At the DFT (r2SCAN) level, Y<sub>2</sub>SbO<sub>2</sub> in I4/mmm, #139 (remark: without LO-TO splitting) shows a highest-frequency Γ mode without LO–TO splitting of 546 cm-1.